NaTlPbO₂ in C2/m / hybrid DFT (HSE06) / theoretical lowest direct bandgap 2.20 eV